Formula  Space group  Method  Remark  Energy of mixing from CoFe7N2 and NiFe7N2 in the P4/mmm structure [meV/atom]
CoNiFe14N4  I4/mmm  r²SCAN  doubtful: it includes the strain energy of another functional's geometry  -1.959